First-principles data

At the hybrid DFT (HSE06) level, CsVWO6 [Ima2] shows a total magnetic moment per atom of 0.00 μ_B/atom.

According to r2SCAN+rVV10, Bi2IrTe5 [P-3] has a total magnetic moment per atom of 0.00 μ_B/atom.

According to DFT (r2SCAN), indium niobium oxide (InNbO$_3$) [P2$_1$/c] has a total magnetic moment per atom of 0.00 μ_B/atom.

At the hybrid DFT (HSE06) level, magnesium iridium oxide (Mg$_3$IrO$_6$) [Ia$\bar{3}$] shows a total magnetic moment per atom of 0.00 μ_B/atom.